Ga2Te2Se (Cc), electrons | HSE06 + SOC | largest ratio of power factor to scattering time at 300 K 23 ×10¹⁰ W/(m K² s) | largest ratio of power factor to scattering time at 600 K 56 ×10¹⁰ W/(m K² s) | largest ratio of power factor to scattering time at 900 K 84 ×10¹⁰ W/(m K² s)
MgVO3 (Cmcm), at 300 K | r2SCAN+U | frequency ω at which the normalized cumulative κ_L reaches 50% 72 cm⁻¹ | frequency ω at which the normalized cumulative κ_L reaches 90% 350 cm⁻¹
pyrite-type PtAs2 | DFT-r2SCAN | upper limit of the phonon spectrum 300 cm⁻¹ | DOS-weighted average phonon frequency ω_av 193 cm⁻¹ | Debye temperature from the first moment of the phonon density of states 371 K | maximum phonon gap 15 cm⁻¹ | E_ZPE 35.9 meV atom⁻¹ | specific heat at constant volume at 298 K 0.200 kJ/(kg K) [measured: Debye temperature 325 K (approximate)]
Na3POS3 (Cmc2_1), holes in the valence band | r2SCAN + SOC (remark: The holes are so heavy that they may hop rather than move in bands, which the calculation assumes) | thermopower at 600 K for a doping level of 1e+18 cm⁻³ 790 μV K⁻¹ | thermopower at 600 K for a doping level of 1e+19 cm⁻³ 591 μV K⁻¹ | thermopower at 600 K for a doping level of 1e+20 cm⁻³ 393 μV K⁻¹ | thermopower at 600 K for a doping level of 1e+21 cm⁻³ 197 μV K⁻¹